EAM (force field) gives Fe3Co10Pt (P3m1) ((0001) in-plane biaxial strain of +1%) an energy relative to the unstrained cell of 2.078 meV/atom and a mean in-plane stress, positive in tension of 2.848 GPa.
MEAM (force field) predicts that Pt2Cu3 (R-3m) ((11-20) in-plane biaxial strain of -1%) has a volume of 13 Å³ per atom.
DFT (r2SCAN) predicts that Rb (Im-3m) has a density of states within about 0.2 eV of the Fermi level of 0.822 states/eV per atom, a mean Fermi velocity of 8.243 10⁵ m/s, a shear modulus (Hill average) of 1.00 GPa, a Young's modulus (Hill average) of 2.66 GPa, an elastic constant C11 of 3.20 GPa and an elastic constant C12 of 2.37 GPa. In the lab, it shows a shear modulus of 0.91 GPa (bcc, 298 K), a Young's modulus of 2.35 GPa (bcc, 300 K, annealed), a C11 of 2.96 GPa (single crystal, 298 K) and a C12 of 2.44 GPa (single crystal, 298 K).
DFT (PBEsol) gives La4B2N5 (C2/m) a shortest distance from La to its first shell of neighbours of 2.444 Å and a longest distance from La to its first shell of neighbours of 2.982 Å.